CrRu5Si4 (P4/mmm), neutral Ru vacancy (site 2 of 3), 40-atom cell, from the pure elements
functional: PET-OMat-S (machine-learned potential)
remark: not the ground state
defect formation enthalpy ΔH_f: 2.10 eV

Al3Cu2Ir2Ru3 (P-1), neutral Ir-site vacancy (VIr), pure-element reservoirs, 30-atom supercell
functional: PET-OMat-S (machine-learned potential)
defect formation enthalpy ΔH_f: 1.37 eV

AgIrMoW (Pmm2), neutral W-on-Ag antisite (WAg) (next to 4 Ag, 6 Mo and 2 W), pure-element reservoirs, 32-atom supercell
functional: PET-OMat-S (machine-learned potential)
defect formation enthalpy ΔH_f: -0.60 eV

SnCdCu2S3Se (Cm), neutral S self-interstitial (S_i), pure-element reservoirs, 32-atom supercell
functional: HSE06
remark: doubtful: it includes the strain energy of another functional's geometry
defect formation enthalpy ΔH_f: 2.12 eV

CdHg6ZnS8 (P-42m), neutral Zn-on-Hg antisite (site 3 of 3), 32-atom cell, from the pure elements
functional: PBEsol
defect formation enthalpy ΔH_f: -1.04 eV

Zr12HfMg3 (P4/mmm), neutral Zr-site vacancy (VZr) (site 2 of 5), pure-element reservoirs, 32-atom supercell
functional: PET-OMat-S (machine-learned potential)
defect formation enthalpy ΔH_f: 2.42 eV

Al4CuPdCa2 (Amm2), neutral Ca-site vacancy (VCa) (next to 10 Al and 3 Pd), pure-element reservoirs, 32-atom supercell
functional: SOGGA11
remark: doubtful: it includes the strain energy of another functional's geometry
defect formation enthalpy ΔH_f: 2.01 eV

SrAu6Ga2 (C2/m), neutral Au vacancy (9-fold site), 36-atom cell, from the pure elements
functional: PBEsol
defect formation enthalpy ΔH_f: 0.66 eV

In6P5As (Pmm2), neutral P-site vacancy (VP) (site 3 of 3), pure-element reservoirs, 24-atom supercell
functional: r²SCAN
defect formation enthalpy ΔH_f: 2.79 eV

ZnGd2O4 (C2/m), neutral O-site vacancy (VO) (site 3 of 4), pure-element reservoirs, 28-atom supercell
functional: r²SCAN
defect formation enthalpy ΔH_f: 4.60 eV

Hf4N5 (I4/m), neutral Hf vacancy, 36-atom cell, N-rich
functional: r2SCAN+SOC
remark: doubtful: it includes the strain energy of another functional's geometry
defect formation enthalpy ΔH_f: -0.29 eV

RhNaRb2Br6 (P-3m1), neutral Br-site vacancy (VBr), pure-element reservoirs, 30-atom supercell
functional: PBEsol
defect formation enthalpy ΔH_f: 2.13 eV

Al8N7P (Cm), neutral N-site vacancy (VN) (site 1 of 7), pure-element reservoirs, 32-atom supercell
functional: TM
remark: doubtful: it includes the strain energy of another functional's geometry
defect formation enthalpy ΔH_f: 5.10 eV

Ge3Si2C3 (Fmm2), neutral Si-site vacancy (VSi), pure-element reservoirs, 64-atom supercell
functional: HSE06
defect formation enthalpy ΔH_f: 3.02 eV

Na4MgSi2Se6 (C2), neutral Se-on-Na antisite (site 1 of 4), 26-atom cell, from the pure elements
functional: TM
remark: doubtful: it includes the strain energy of another functional's geometry
defect formation enthalpy ΔH_f: 3.59 eV

ZrSSe (Pmn21), neutral S-site vacancy (VS) (site 2 of 2), pure-element reservoirs, 24-atom supercell
functional: PET-OMat-S+D3(BJ) (machine-learned potential)
defect formation enthalpy ΔH_f: 3.76 eV

PtSrH4 (Immm), neutral Pt-site vacancy (VPt), pure-element reservoirs, 36-atom supercell
functional: PET-OMat-S (machine-learned potential)
defect formation enthalpy ΔH_f: 2.09 eV

AlInMgO4 (Cm), neutral O self-interstitial (O_i), pure-element reservoirs, 28-atom supercell
functional: rev-vdW-DF2
remark: doubtful: it includes the strain energy of another functional's geometry
defect formation enthalpy ΔH_f: 1.32 eV

Ga4AgAu3Y2 (P-4m2), neutral Au-on-Ga antisite (AuGa) (site 3 of 3), pure-element reservoirs, 30-atom supercell
functional: HSE06
remark: doubtful: it includes the strain energy of another functional's geometry
defect formation enthalpy ΔH_f: 0.85 eV

InCuNi2 (I-4m2), neutral In-site vacancy (VIn), pure-element reservoirs, 32-atom supercell
functional: PBEsol
defect formation enthalpy ΔH_f: 2.37 eV

Al6BP7 (R3m), neutral Al vacancy (site 2 of 6), 42-atom cell, from the pure elements
functional: HSE06
remark: doubtful: it includes the strain energy of another functional's geometry
defect formation enthalpy ΔH_f: 6.00 eV

Cu2NiSi (I-4m2), neutral Cu-site vacancy (VCu) (site 2 of 2), pure-element reservoirs, 32-atom supercell
functional: PBEsol
defect formation enthalpy ΔH_f: 0.74 eV

MgZn6O7 (R3m), neutral Mg-on-Zn antisite (site 5 of 6), 42-atom cell, from the pure elements
functional: r²SCAN
defect formation enthalpy ΔH_f: -2.46 eV

Au3RhHf2 (P4mm), neutral Rh-site vacancy (VRh), pure-element reservoirs, 24-atom supercell
functional: optB88-vdW
remark: doubtful: it includes the strain energy of another functional's geometry
defect formation enthalpy ΔH_f: 1.66 eV